With r²SCAN+rVV10, we obtain for hexagonal GeSb4Te7 (space group P-3m1) (-2.4% biaxial strain in the (0001) plane) a volume per atom of 31 Å³/atom.